{"formula": "tetragonal PdZn3", "sg": "I4/mmm, no. 139", "xc": "DFT-r2SCAN", "a-axis lattice constant [Å]": 3.712, "c lattice constant [Å]": 8.055}
{"formula": "In2Al4N5As", "sg": "P3m1", "case": "Ga substituting for In (site 1 of 2), 1 in 6", "xc": "DFT-r2SCAN", "a-axis lattice constant [Å]": 3.345, "c lattice constant [Å]": 16.80, "average distance from the dopant site to its 4 nearest neighbors [Å]": 1.955, "relative change in mean atomic volume [%]": -1.916}
{"formula": "cubic TiRhCo4", "sg": "F-43m, no. 216", "case": "Zr_Ti defect, 1 in every 4 substituted", "xc": "DFT-r2SCAN", "remark": "doubtful", "a-axis lattice constant [Å]": 6.667, "average distance from the dopant site to its 16 nearest neighbors [Å]": 2.830, "relative change in mean atomic volume [%]": 1.591}
{"formula": "orthorhombic BeZnS2", "sg": "Pna21, no. 33", "case": "Cu_Zn defect, 1 in every 8 substituted", "xc": "DFT-r2SCAN", "a-axis lattice constant [Å]": 6.183, "b lattice parameter [Å]": 7.267, "c lattice constant [Å]": 5.957, "average distance from the dopant site to its 4 nearest neighbors [Å]": 2.292, "relative change in mean atomic volume [%]": -0.538}
{"formula": "InGaMgO4", "sg": "R3m", "xc": "DFT-r2SCAN", "a-axis lattice constant [Å]": 3.343, "c lattice constant [Å]": 25.28}
{"formula": "cadmium diiodide", "case": "Hg_Cd defect in a sheet, 1 in every 16 substituted", "xc": "DFT-r2SCAN", "a-axis lattice constant [Å]": 4.303, "z_max − z_min of the atomic positions [Å]": 3.435, "average distance from the dopant site to its 6 nearest neighbors [Å]": 3.043, "relative change in area per atom [%]": 0.119}
{"formula": "tetragonal Rh2AgZn3", "sg": "P4/mmm, no. 123", "xc": "DFT-r2SCAN", "a-axis lattice constant [Å]": 3.062, "c lattice constant [Å]": 8.959}
{"formula": "tetragonal MoRh2Co", "sg": "I4/mmm, no. 139", "xc": "DFT-r2SCAN", "a-axis lattice constant [Å]": 3.800, "c lattice constant [Å]": 7.471}
{"formula": "orthorhombic PdCuSn4", "sg": "Fmmm, no. 69", "case": "Cd_Cu defect, 1 in every 4 substituted", "xc": "DFT-PBEsol", "a-axis lattice constant [Å]": 9.364, "b lattice parameter [Å]": 9.411, "c lattice constant [Å]": 11.69, "average distance from the dopant site to its 10 nearest neighbors [Å]": 3.009, "relative change in mean atomic volume [%]": 3.070}
{"formula": "KAgCO3", "sg": "Pcca", "case": "Ge substituting for C, 25% Ge", "xc": "DFT-r2SCAN", "a-axis lattice constant [Å]": 5.733, "b lattice parameter [Å]": 10.58, "c lattice constant [Å]": 5.899, "average distance from the dopant site to its 3 nearest neighbors [Å]": 1.723, "relative change in mean atomic volume [%]": 3.425}
{"formula": "Ga2TeSe", "case": "sheet", "xc": "DFT-HSE06", "a-axis lattice constant [Å]": 3.943, "b lattice parameter [Å]": 6.794, "z_max − z_min of the atomic positions [Å]": 5.112}
{"formula": "trigonal RbKNaSb", "sg": "P-3m1, no. 164", "case": "Bi_Sb defect, 1 in every 8 substituted", "xc": "DFT-HSE06", "a-axis lattice constant [Å]": 5.687, "c lattice constant [Å]": 11.42, "average distance from the dopant site to its 11 nearest neighbors [Å]": 3.677, "relative change in mean atomic volume [%]": 0.651}
{"formula": "monoclinic Sn2Ge2Si3", "sg": "Cm, no. 8", "xc": "DFT-r2SCAN", "a-axis lattice constant [Å]": 7.145, "b lattice parameter [Å]": 4.125, "c lattice constant [Å]": 23.73}
{"formula": "rhombohedral Pd4GeSe8", "sg": "R-3m, no. 166", "xc": "DFT-r2SCAN", "a-axis lattice constant [Å]": 7.465, "c lattice constant [Å]": 17.91}
{"formula": "Co2AgCu", "sg": "P3m1", "case": "Li substituting for Cu (next to 3 Ag and 9 Cu), 11.1% Li", "xc": "DFT-r2SCAN", "a-axis lattice constant [Å]": 2.624, "c lattice constant [Å]": 25.63, "average distance from the dopant site to its 12 nearest neighbors [Å]": 2.632, "relative change in mean atomic volume [%]": 0.274}
{"formula": "MnFeCo2Ni4", "sg": "P4/mmm", "case": "Ir substituting for Co (next to 4 Mn and 8 Ni), 1 in 8", "xc": "DFT-PBEsol", "a-axis lattice constant [Å]": 3.480, "c lattice constant [Å]": 7.134, "average distance from the dopant site to its 12 nearest neighbors [Å]": 2.523, "relative change in mean atomic volume [%]": 1.390}
{"formula": "orthorhombic YWN3", "sg": "Cmcm, no. 63", "xc": "DFT-r2SCAN", "a-axis lattice constant [Å]": 3.434, "b lattice parameter [Å]": 13.17, "c lattice constant [Å]": 6.029}
{"formula": "orthorhombic Ti3MoSi4", "sg": "Pmmm, no. 47", "case": "Ta_Mo defect, 1 in every 4 substituted", "xc": "DFT-r2SCAN", "a-axis lattice constant [Å]": 3.526, "b lattice parameter [Å]": 4.375, "c lattice constant [Å]": 7.517, "average distance from the dopant site to its 12 nearest neighbors [Å]": 2.781, "relative change in mean atomic volume [%]": 0.670}
{"formula": "tetragonal Rh4ZnGe2", "sg": "P4/mmm, no. 123", "case": "Li_Zn defect, 1 in every 4 substituted", "xc": "DFT-r2SCAN", "a-axis lattice constant [Å]": 4.129, "c lattice constant [Å]": 5.825, "average distance from the dopant site to its 8 nearest neighbors [Å]": 2.551, "relative change in mean atomic volume [%]": -0.796}
{"formula": "rhombohedral Nb2V3Al", "sg": "R-3m, no. 166", "case": "W_V defect, 1 in every 12 substituted", "xc": "DFT-r2SCAN", "a-axis lattice constant [Å]": 4.921, "c lattice constant [Å]": 13.15, "average distance from the dopant site to its 6 nearest neighbors [Å]": 2.563, "relative change in mean atomic volume [%]": 0.843}
{"formula": "rhombohedral Li2PdTeO6", "sg": "R3, no. 146", "xc": "DFT-r2SCAN", "a-axis lattice constant [Å]": 5.124, "c lattice constant [Å]": 14.27}
{"formula": "tetragonal Au4Cu", "sg": "I4/mmm, no. 139", "case": "In_Au defect (next to 8 Au and 4 Cu), 1 in every 20 substituted", "xc": "DFT-r2SCAN", "a-axis lattice constant [Å]": 2.896, "c lattice constant [Å]": 19.66, "average distance from the dopant site to its 12 nearest neighbors [Å]": 2.858, "relative change in mean atomic volume [%]": 0.909}
{"formula": "monoclinic CuIrS2", "sg": "P2/m, no. 10", "xc": "DFT-HSE06", "a-axis lattice constant [Å]": 6.261, "b lattice parameter [Å]": 3.573, "c lattice constant [Å]": 6.271, "ρ_calc [g/cm³]": 7.849, "average nearest-neighbor distance [Å]": 2.284, "β angle of the conventional unit cell [°]": 105.3}
{"formula": "orthorhombic Mg2ZnSn5O8", "sg": "Pmm2, no. 25", "case": "Sb_Mg defect (site 2 of 2), 1 in every 4 substituted", "xc": "r²SCAN+rVV10", "a-axis lattice constant [Å]": 5.388, "b lattice parameter [Å]": 5.392, "c lattice constant [Å]": 9.276, "average distance from the dopant site to its 4 nearest neighbors [Å]": 2.072, "relative change in mean atomic volume [%]": 2.479}